Simulation summary

B12PbSi (space group P4/mmm, tetragonal) | PET-MAD-S 1.6 (machine-learned potential) | formation energy 0.30 eV per atom
CuSbCl2I2 (space group P3m1, trigonal), under an applied pressure of 3 GPa | PBE+D4 | volume 25.9 Å³ per atom
Sr3ReH7 (space group P63/mmc, hexagonal) | DFT (PBEsol) | formation energy -0.47 eV per atom
RbCl (space group Fm-3m, cubic), lattice fixed to that of KCl | r²SCAN+D3(BJ) | bulk modulus 39 GPa; vs experiment: unstrained RbCl (rock salt, Fm-3m): bulk modulus 16.33 GPa (300 K, adiabatic, from single-crystal elastic constants, resonance)